{"compound": "ordered Sn0.75Si0.25O2", "space_group": "C2/m, #12", "system": "+1% biaxial strain in (001), no Poisson relaxation", "method": "PBEsol", "electron band mass [mₑ]": 0.20}
{"compound": "Bi2Te3", "system": "sheet, +1% biaxial strain in its plane", "method": "r2SCAN", "electron affinity χ [eV]": 4.41}
{"compound": "Ca6TbFe4Sb13", "space_group": "P4/m", "method": "PBE", "volume [Å³/atom]": 24.6}
{"compound": "Na2HPO4", "space_group": "P21, #4", "system": "[010] axis strained uniaxially by -0.5%", "method": "HSE06@PBE", "calculated smallest valence-to-conduction band gap at the same k-point [eV]": 6.909}